| formula | symmetry | case | theory | remark | result |
|---|---|---|---|---|---|
| the gas-phase reaction WCl5(PMe3) → WCl5 + PMe3 | - | - | r2SCAN-D4//PBE0-D3(BJ) | this method missed its lab check; spin-orbit coupling is treated only roughly | enthalpy of bond dissociation at 298 K 143.1 kJ mol⁻¹ |
| the aqueous reaction H2O2 + H12Si6 (SMILES [SiH2]1[SiH2][SiH2][SiH2][SiH2][SiH2]1) → H2O + H12OSi6 (SMILES O1[SiH2][SiH2][SiH2][SiH2][SiH2][SiH2]1) | - | undissociated molecules at 1 mol/L in pure water, no explicit solvent | LC-ωPBE-D3(BJ)/SMD//B3LYP-D4 | checked against only a few measurements | free energy of reaction ΔGr (T = 25 °C) -465.8 kJ mol⁻¹ |
| W4 cluster on a (101)-oriented α-cristobalite SiO2 substrate with NH2 at an areal density of 4.9 nm⁻² | - | - | r2SCAN+rVV10 | the surface is metastable, as it has a lower form; this method missed its lab check; reactions weren't searched for, so a lower one may exist | energy of the surface-bond-breaking configuration relative to the lowest-energy intact configuration -0.83 eV |
| AlMe3 adsorbed on fluorinated rutile GeO2(110), with 5.6 terminal F and 5.6 bridging F per nm² | - | coverage 0.93 per nm², reacted: split into AlCH3 (on F and O) and C2H6 (unbound), 2 Al-C bonds opened and 1 C-C bond formed | r2SCAN+rVV10 | electrons probably enter the slab's conduction band, so it's sensitive to the cell and method | minimum Al-O distance between adsorbate Al and surface O 1.99 Å; minimum Al-F distance between adsorbate Al and surface F 1.74 Å |
| a-In-Zn-O (cation ratio In:Zn = 1:3) | - | In atom (bonded to 5 O at 2.08 to 2.31 Å), defect-free, quenched sample 3 | LAK on r2SCAN geometries | such values missed their lab check, which had only other elements; a learned potential made the glass | ¹¹⁵In quadrupolar coupling constant C_Q 255 MHz |
| loss of one H atom from adsorbed CH3C(CH2)CH3 to the Ir(111) surface, leaving CH3C(CH)CH3* and H* | - | - | optB88-vdW//rev-vdW-DF2 | the same calculation in rev-vdW-DF2 missed its lab check | reaction barrier measured from the adsorbed reactant 0.37 eV; transition-state level on the energy profile, with the gas-phase reactant as zero -0.91 eV |
| reaction SbHBr2(g) + e⁻ → SbBr2⁺(g) + H⁻(g) + e⁻ | - | - | r2SCAN-D4//ωB97X-D3(BJ) | not checked against measurements | thermochemical threshold at 0 K 9.90 eV |
| a Ga vacancy with added H near the interface of amorphous HfO2 on amorphous InGa3Zn2O8 | - | 3.0 Å into the amorphous InGa3Zn2O8 from interface 1 | HSE06 | one site in one model; the passivant doesn't stay bonded at the defect; the defect moves or rebonds away from this site | net spin moment of the cell at charge +4 0.00 μ_B; distance from the H atom to its nearest bonded neighbor, O, in the +4 charge state 0.965 Å; IAO-based partial atomic charge on H at total charge +4 0.40 e |
| o-HfO2 | Pca21, orthorhombic | Ce_Hf center | HSE06 | less sure for a partly filled d or f shell; the host's gap may be too narrow; not checked against measurements | (0/-1) thermodynamic transition level above the valence band edge 3.54 eV; (0/-1) thermodynamic transition level below the conduction band edge 2.54 eV |
| gas-phase dissociation TiCl4(OMe2) → TiCl3(OMe2) + Cl | - | - | r2SCAN-D4//ωB97X-D3(BJ) | not checked against measurements | bond dissociation energy at 0 K 3.50 eV |
| Ni2Si | Pnma | free-standing 0.7 nm thick (001) film, 12 atomic layers, both faces Ni-terminated and cut 0.64 Å above the next Si layer, 300 K, current along [010] | r2SCAN | not checked against measurements | ballistic conductance per unit width at E − EF = -0.2 eV 5.89 G₀/nm; ballistic conductance per unit width at E − EF = -0.1 eV 5.48 G₀/nm; ballistic conductance per unit width at E − EF = +0.1 eV 6.00 G₀/nm; ballistic conductance per unit width at E − EF = +0.2 eV 6.92 G₀/nm |
| wurtzite InN | - | Si_i center | r2SCAN | - | net atomic charge of Si from Bader analysis, defect charge state +4 3.10 e |